[PBEsol] Zr3PdAl3Ge2 in P31m, trigonal, Si dopant on a Ge site (Si_Ge), sublattice concentration 1/6: substitution energy = -0.23 eV
[PBEsol] TiNbMo in P3m1, trigonal, Mn dopant on a Mo site (Mn_Mo), sublattice concentration 1/9: DOS near EF (about ±0.4 eV) = 1.129 states/eV per atom
[PET-OMAD-S (machine-learned potential)] LiBa3SrB3N6 in R-3m, rhombohedral: K0 = 68 GPa
[PBEsol] Pb5S3SeTe in Imm2, orthorhombic, (100) surface, film 4.3 angstroms in thickness: surface energy = 0.25 J/m²
[HLE16] Cs2SrSn2S4 in C2/m, monoclinic, (100) surface, film 7.9 angstroms in thickness: electron affinity χ = 3.15 eV
[HISS+SOC] CdSiN2 in I-42d, (110) surface, 10.1 Å film: ionization energy = 6.62 eV
[MACE-MPA-0 (machine-learned potential)] GeSb4Se7 in P-3m1, trigonal, Te dopant on a Se site (Te_Se) (site 3 of 4), sublattice concentration 1/28 (remark: doubtful: it includes the strain energy of another functional's geometry): substitution energy = 0.19 eV
[r²SCAN] Ba4CaAg in P4/mmm, tetragonal, (110) surface, film 5.8 angstroms in thickness: DOS near EF (about ±0.2 eV) = 1.350 states/eV per atom
[r²SCAN+rVV10] BaYAgSe3 in Cmcm, orthorhombic, (110) surface, film 12.1 angstroms in thickness: ionization energy = 4.93 eV
[r²SCAN+D3(BJ)] CuAsF5 in C2/c, O substituting for F (next to 1 As), 1 in 20 (remark: not the ground state): a-axis lattice constant = 6.916 Å, length of lattice vector b = 7.660 Å, cell length c = 7.077 Å, average distance from the dopant site to its nearest neighbor = 1.680 Å, volume change per atom = -0.804 %
[HSE06+D3] hafnium triselenide in P21/m, monoclinic, atomically thin sheet, 2-layer: calculated direct gap Eg,dir = 1.361 eV
[HSE06] Ti2Pd2In in P4/mbm, tetragonal: DOS near EF (about ±0.2 eV) = 0.418 states/eV per atom
[AM05] tetragonal cesium pertechnetate, (001) surface, film 13.9 angstroms in thickness (remark: doubtful: it includes the strain energy of another functional's geometry): surface energy = 0.13 J/m²
[r²SCAN] orthorhombic platinum silicide, Pb dopant on a Si site (Pb_Si), x_Pb = 12.5%: DOS near EF (about ±0.4 eV) = 0.246 states/eV per atom
[r²SCAN+D3(BJ)-ATM] Ba2Bi2O2Se3 in C2/m, monoclinic, Sn dopant on a Bi site (Sn_Bi), sublattice concentration 1/6: calculated widest band gap in the vicinity of the Fermi level = 0.850 eV, calculated electronic gap between occupied and empty levels = 0.064 eV
[HSE06] triclinic iridium bismuth oxide IrBiO₄ in #2, neutral antisite Ir on the Bi sublattice, 36 atoms/cell: DOS near EF (about ±0.4 eV) = 0.322 states/eV per atom
[r²SCAN] Zr3Au2Zn4 in C2/m, monoclinic, (001) surface, film 7.0 angstroms in thickness: surface energy = 1.43 J/m²
[DD-PBE0] Ca2TiO4 in Fddd, orthorhombic: calculated widest band gap in the vicinity of the Fermi level = 6.429 eV, calculated electronic gap between occupied and empty levels = 6.429 eV
[PBEsol] InAl3B2P6 in P3m1, neutral B vacancy (site 1 of 2), 36-atom cell, from the pure elements (remark: doubtful): formation energy = 1.55 eV
[HSE12s] ordered Mg0.2Cd0.8O, (001) surface slab, thickness: approx. 9 Å: calculated direct gap Eg,dir = 2.214 eV
[PBEsol] Sr2IrPt3Ge4 in C222, orthorhombic, Ba dopant on a Sr site (Ba_Sr), sublattice concentration 1/6: substitution energy = 0.31 eV
[r²SCAN0] Cd2Sn3ZnO6 in Cm, neutral Cd-on-Sn antisite (site 3 of 3), 24-atom cell: calculated electronic gap between occupied and empty levels = 1.255 eV
[PBEsol] barium bismuthate in P-1, triclinic: heat of formation = -1.94 eV per atom
[HSE06] Mo5Ge3C in P63/mcm, hexagonal, neutral missing C atom (V_C), 36-atom supercell, elemental reference states (remark: doubtful: it includes the strain energy of another functional's geometry): formation energy = 0.88 eV
[r²SCAN+D3(BJ)] NbSn2S4Se2 in C2/m, monoclinic, neutral missing Se atom (V_Se), calculated in a cell of 27 atoms: mean outward NN displacement Δr around the defect = 0.054 Å, largest host-atom relaxation distance = 0.439 Å
[MVS] Na3Ca2TaO6 in Fddd, (001) surface, 14.6 Å film: ionization energy = 3.91 eV
[HSE06] SnSTe in Imma, orthorhombic, neutral missing Te atom (V_Te), 36-atom supercell, elemental reference states (remark: doubtful: it includes the strain energy of another functional's geometry): formation energy = 0.66 eV
[HSE06] Ba2IrBiN in P4/mmm, tetragonal, Pt dopant on an Ir site (Pt_Ir), sublattice concentration 1/6: DOS near EF (about ±0.4 eV) = 0.221 states/eV per atom
[r²SCAN+rVV10+SOC] TiWCoPt in Pmmm, orthorhombic, Ir dopant on a Pt site (Ir_Pt), sublattice concentration 1/8: substitution energy = 0.20 eV
[PBE0] Rb2LiSb in Cmcm, orthorhombic: median optical transition energy = 4.019 eV
[r²SCAN] ZrIr2 in I41/amd, tetragonal, (001) surface, film 18.5 angstroms in thickness: workfunction = 4.66 eV
[HSE06] CrB-type niobium monoboride in Cmcm, orthorhombic, Zn dopant on a Nb site (Zn_Nb), sublattice concentration 1/14 (remark: doubtful: it includes the strain energy of another functional's geometry): substitution energy = 3.50 eV